First-principles data

rev-vdW-DF2//r²SCAN+rVV10 predicts that the reaction N-H* + HfCl4 → N-HfCl3* + HCl at a full inhibitor layer of butanoic acid (bound by nPrCOOH + NH2* → C4H7O2* + NH3; 4.3 per nm²), less one molecule per cell, on amorphous Si₃N₄ with surface densities of 4.3 NH₂ and 4.3 NH per nm² (cell footprint 1.16 nm²) (remark: not checked against measurements; its edge-sharing tetrahedra may be unusually reactive; one patch of a glass that a learned potential made; the slab has a lower form) has an apparent activation energy relative to the separated reactants of 0.38 eV, a transition-state energy relative to the adsorbed state of 1.60 eV, a ΔE_TS = E_TS(with inhibitor) − E_TS(without inhibitor), best site on each surface of 1.45 eV, a reaction energy from the separated reactants to the adsorbed products of -0.20 eV and a reaction energy including product desorption, relative to the separated reactants of -0.11 eV.
r²SCAN with a full core hole gives an O atom (neighbours Ga at 1.81 Å (which has 4 O), Ga at 1.86 Å (4 O), In at 2.23 Å (6 O); 2.62 Å from the defect) at an O vacancy (charge +2; the missing O was bonded to 1 In, 1 Ga and 2 Zn; nearest metals Zn at 1.9 Å, Ga at 2.1 Å, Zn at 2.5 Å, In at 3.0 Å and Ga at 3.1 Å) in amorphous form of InGaZnO₄ (broadening = 1 eV, energy calibrated to expt. ZnO peak) (remark: not checked against measurements; a learned potential made the glass) a σ_peak (O K-edge absorption, 1st of 3 peaks) of 1.16 Mb, a cross section at the 2nd of 3 maxima in the O K-edge NEXAFS of 0.73 Mb and an O K-edge absorption cross section at the 3rd of 3 peaks of 0.54 Mb.
r²SCAN+rVV10 predicts that one W adatom on unsupported graphene with one missing C atom, under 2% biaxial tension (at the transition state for crossing the sheet) has an out-of-plane distance from the center plane of the sheet of 0.07 Å, an atoms-in-molecules (AIM) charge on W of 1.54 e, a Hirshfeld spin moment of W of 1.39 Bohr magnetons, a total spin moment of the cell of 2 Bohr magnetons, a minimum W–C separation of 1.84 Å and a sheet deformation energy of 2.34 eV.
rev-vdW-DF2//r²SCAN+rVV10 gives Si(nPr)Cl3 adsorbed on amorphous Al2O3 with 7.2 OH per nm² (coverage 0.90 per nm², reacted: split into SiC3H7Cl2 (on O) and Cl (unbound), 1 Si-Cl bond opened) (remark: not checked against measurements; one small patch, and a learned potential made the glass; the surface is metastable, as it has a lower form; other products may be lower) an adsorption energy with surface reaction, referenced to the gas-phase molecule (exothermic negative) of -1.31 eV.
a collision-limit estimate on ωB97M(2)//PBE0-D3(BJ) predicts that the gas-phase reaction IrCp(CO)(PEt3) → IrCp(PEt3) + CO (remark: not checked against measurements; a species has a lower, rearranged form) has a log10 of the upper-bound first-order rate constant (s⁻¹) in the high-pressure limit at 200 °C of -15.6, a log10 of the upper-bound first-order rate constant (s⁻¹) in the high-pressure limit at 300 °C of -9.5 and a log10 of the upper-bound first-order rate constant (s⁻¹) in the high-pressure limit at 400 °C of -5.2.
LDA predicts that TiO₂ (anatase, 8 f.u.) with Ti partially replaced by 1 La and 1 V (lowest-energy configuration found, relaxed at zero stress, space group Cm, ideal anatase axes a ≤ b, single domain, clamped, 0 K) (remark: the same calculation in r2SCAN+rVV10 missed its lab check; functionals disagree over twofold along one direction; functionals give different space groups; the cell is polar, so this may be a frozen ferroelectric's response) has an average static dielectric constant of 43.7, an a-axis static dielectric constant of 42.6, a static relative permittivity along the b axis of 66.4 and a zero-frequency relative permittivity for E ∥ c of 22.2.
DLPNO-CCSD(T)/CBS//B3LYP-D4 plus ωB97M-V/SMD solvation gives the splitting of the silicon model compound Si(SiH₃)₂F-SiH₃ at the Si-Si bond by the HF₂⁻ anion in water (3 additional explicit water molecules, 1 M etchant, associative mechanism) (remark: this method missed its lab check; the change with temperature is unreliable; B3LYP-D4 and ωB97M-V disagree, so the saddle may be misplaced) a decadic logarithm of the Eyring–Polanyi rate per bond in s⁻¹ at 80 °C with etchant at 1 mol dm⁻³ of -2.2.
HSE06 on r²SCAN geometries gives a Zn atom (bonded to 4 O; 3.12 Å from the defect) at an O vacancy holding one H (charge +1; as H on metal; the missing O was bonded to 2 In and 2 Zn; nearest metals In at 2.1 Å, Zn at 2.2 Å, In at 2.5 Å, Zn at 2.7 Å and Zn at 2.7 Å) in amorphous In-Zn oxide (In:Zn = 1:3) (remark: such values missed their lab check; a learned potential made the glass; the sign means little, as η is near 1) a ⁶⁷Zn quadrupole coupling constant (C_Q) of 19.6 MHz.